First-principles data

Compound	Symmetry	System	Functional	Remark	Result
Al4PAs2Sb	Pmm2, No. 25	+0.8% uniaxial strain along [100]	PET-MAD-S 1.6 (machine-learned potential)	-	energy relative to the unstrained cell 0.442 meV/atom; uniaxial stress, positive in tension 0.740 GPa
Cd3HgS4	P3m1, No. 156	+1% uniaxial strain along [11-20]	Stillinger-Weber (force field)	-	volume 25.0 Å³/atom
MoNbCN	R3m, No. 160	at 9 GPa	GGA-PBE	-	volume 10.6 Å³/atom
ZrSiO4	P21212	-	GGA-PBEsol	-	hole mass (harmonic mean over directions) 1.477 m_e
IrCoSi2	Pmc2_1, No. 26	-	MACE-MPA-0 (machine-learned potential)	without LO-TO splitting	highest zone-center phonon frequency 412 cm-1
CdMnBi2	P4/nmm	-	GGA-PBEsol	-	formation energy 0.26 eV/atom
cubic molybdenum monocarbide	Fm-3m, No. 225	-	AM05	-	bulk modulus 365 GPa
magnesium phosphide	P-3m1, No. 164	-	WC	without LO-TO splitting	highest zone-center phonon frequency 337 cm-1
Zr3GeO8	Pmmm, No. 47	-	rigid-ion Morse (force field)	-	lowest optical phonon at the zone centre (negative if imaginary) -28.43 cm⁻¹
Fe3NiSi	P2_13, No. 198	-	GGA-PBE	-	largest spin moment on one atom 2.290 μB
Al5PAsSb3	R3m	-	GGA-PBEsol	-	formation energy -0.21 eV/atom
CdBe3S2Se2	P3m1, No. 156	at 8 GPa	MACE-MPA-0 (machine-learned potential)	-	shear modulus (Hill average) 27.89 GPa; Young's modulus (Hill average) 76.70 GPa; elastic constant C11 132.9 GPa; elastic constant C12 67.20 GPa; elastic constant C13 81.81 GPa; elastic constant C33 233.9 GPa
Mo4S3Te5	Pm, No. 6	+1.5% biaxial strain in the (001) plane	vdW-DF-cx	-	density of states within about 0.4 eV of the Fermi level 0.387 states/eV per atom
Fe6Co5Ni	Pmmm, No. 47	-	vdW-DF-cx	-	density of states within about 0.4 eV of the Fermi level 0.894 states/eV per atom; spin polarisation near the Fermi level -63.66 %; largest spin moment on one atom 2.802 μB
Ca2ZrTiO6	I4/m	-	GGA-PBE	doubtful	hole mass (harmonic mean over directions) 0.747 m_e
Sn2PtS5Se	P3m1, No. 156	+1% uniaxial strain along [0001], other dimensions held	LDA	-	mean electron effective mass 0.35 m_e